In7GaP4As4 (R3m, no. 160), neutral P vacancy (VP) (site 1 of 4), supercell of 48 atoms
functional: DFT (PBEsol)
remark: doubtful: the moment doesn't fit the electron count, so bands are partly filled on this k-mesh
net spin moment of the cell: 0.631 μB
largest spin moment on one atom: 0.053 μB

Sb2SeTe2, neutral Te antisite on the Sb site (TeSb) (next to 2 Se and 4 Te) in a sheet, supercell of 20 atoms
functional: DFT (PBEsol)
remark: doubtful
net spin moment of the cell: 0.330 μB
largest spin moment on one atom: 0.077 μB

2H-molybdenum(IV) telluride, Sc incorporated on the Mo sublattice (ScMo), sublattice concentration 1/8
functional: DFT-LDA
remark: doubtful: the moment doesn't fit the electron count, so bands are partly filled on this k-mesh
net spin moment of the cell: 0.526 μB
largest spin moment on one atom: 0.121 μB

manganese(II) carbodiimide (MnCN2) (R-3m, no. 166), P incorporated on the N sublattice (PN), sublattice concentration 1/16
functional: PBEsol+U
net spin moment of the cell: 0.000 μB
largest spin moment on one atom: 4.608 μB